{"compound": "K6Na3AlSb4(0001)", "space_group": "No. 194", "system": "outermost layer a half layer of K, subsurface Na3AlSb3, from the bulk band edges", "method": "r2SCAN+rVV10", "ionization potential (IP) [eV]": 2.70}
{"compound": "Sr2Bi2O2S3", "space_group": "No. 12", "system": "F dopant on a S site (F_{S}), site 4i at 0.37 0 0.29", "method": "r2SCAN with HSE06 band edges", "remark": "further charges may be stable", "ZPL energy for hole capture by the -1 charge state [eV]": 1.29, "reorganization energy for hole capture by the q = -1 defect [eV]": 0.70, "avg. phonon energy (h⁺ capture at q = -1) [meV]": 22, "lower limit on the Huang–Rhys factor for hole capture by a center of charge -1": 31.1, "classical barrier height E_b for nonradiative h⁺ capture at q = -1 [eV]": 0.12, "peak emission energy E_em for hole capture at charge -1 (if radiative) [eV]": 0.59}
{"compound": "AgGaP2Se6", "space_group": "P-31c", "system": "Ag vacancy", "method": "r2SCAN+rVV10 with HSE06 band edges", "remark": "further charges may be stable", "number of unpaired electrons (q = 0)": 1, "number of unpaired electrons (q = -1)": 0.00}
{"compound": "γ-lithium phosphate(210)", "system": "outermost layer Li, subsurface O and Li", "method": "r²SCAN", "surface energy per unit area [J/m²]": 0.57}
{"compound": "scheelite-type LuVO4", "space_group": "I41/a", "system": "(112) surface, ending in O over 2 O, from the bulk band edges", "method": "r²SCAN", "ionization potential (IP) [eV]": 7.74}
{"compound": "BaY2O4", "space_group": "Pnma", "system": "interstitial O", "method": "HSE06", "remark": "further charges may be stable", "(0/2−) transition level above the valence band [eV]": 2.73, "(0/2−) transition level below the conduction band [eV]": 2.12}
{"compound": "monoclinic HfO2", "space_group": "P21/c", "system": "Ba on Hf's site next to Sn on Hf's site", "method": "HSE06", "pairing energy for Ba_{Hf}′ + Sn_{Hf}^× ⇌ (Ba_{Hf}–Sn_{Hf})′ (positive if bound) [eV]": 0.55, "pairing energy for Ba_{Hf}′′ + Sn_{Hf}^× ⇌ (Ba_{Hf}–Sn_{Hf})′′ (positive if bound) [eV]": 0.35}
{"compound": "ordered CaZr0.5Ti0.5SiO5", "space_group": "No. 2", "system": "F dopant on an O site (F_{O}), site 2i at 0.39 0.24 0.57, in the growth that favours it most", "method": "r2SCAN with HSE06 band edges", "remark": "further charges may be stable", "E_f(q = +1, E_F = E_VBM) [eV]": -2.74, "E_f(q = 0, E_F = E_VBM) [eV]": 1.06}
{"compound": "VSe4(10-1)", "space_group": "No. 15", "system": "outermost layer Se, subsurface 2 Se and Se", "method": "r2SCAN+rVV10", "out-of-plane displacement of outer selenium atoms (positive away from the slab centre) [Å]": -0.01}
{"compound": "GdTi2O5(101)", "space_group": "No. 55", "system": "outermost layer Ti, subsurface GdO2, pattern: 2 of 2 that end so", "method": "r2SCAN+U", "mean of the two principal surface stresses (tension positive) [N/m]": -0.3}
{"compound": "ordered AgAlSe1.5S0.5", "space_group": "No. 5", "system": "Ag vacancy (V_{Ag})", "method": "r2SCAN with HSE06 band edges", "(0/1−) acceptor level above the valence band [eV]": 0.13, "(0/1−) acceptor level below the conduction band [eV]": 2.37}
{"compound": "monoclinic zirconia", "system": "Hf–Ti complex (Hf_{Zr}–Ti_{Zr})", "method": "PBE0", "pairing energy for Hf_{Zr}^× + Ti_{Zr}^• ⇌ (Hf_{Zr}–Ti_{Zr})^• (positive if bound) [eV]": -0.10, "pairing energy for Hf_{Zr}^× + Ti_{Zr}^× ⇌ (Hf_{Zr}–Ti_{Zr})^× (positive if bound) [eV]": 0.00, "pairing energy for Hf_{Zr}^× + Ti_{Zr}′ ⇌ (Hf_{Zr}–Ti_{Zr})′ (positive if bound) [eV]": 0.01, "pairing energy for Hf_{Zr}^× + Ti_{Zr}′′ ⇌ (Hf_{Zr}–Ti_{Zr})′′ (positive if bound) [eV]": 0.02}